Computed values

[DFT-PBEsol] Sn2Zr3Se8 [C2/m], Li substituting for Sn, 1 in 4: unit-cell edge length a = 14.04 angstrom, cell parameter along the b axis = 7.611 angstrom, cell parameter along the c axis = 6.634 angstrom, mean dopant-site bond length (CN = 6) = 2.824 angstrom, ΔV/V (per-atom volumes) = -2.814 %
[DFT-PBEsol] NiRbC2N2Cl [I4/mmm], neutral antisite Cl on the N sublattice, 28-atom cell (remark: doubtful: the moment doesn't fit the electron count, so bands are partly filled on this k-mesh): total magnetic moment per cell = 2.111 Bohr magnetons, largest on-site spin moment = 1.361 Bohr magnetons
[DFT (LDA)] Ta2Zr4C5 [C2/m]: volume per atom = 12.9 Å3/atom
[DFT-r2SCAN] Al2SiS [I-42d]: E_form = -0.45 eV per atom